[r2SCAN-D4//ωB97X-D3(BJ)] gas-phase electron-impact dissociative ionization ZnH2 + e⁻ → H⁺ + ZnH + 2e⁻ (remark: not checked against measurements): thermochemical threshold energy at 0 K = 16.88 eV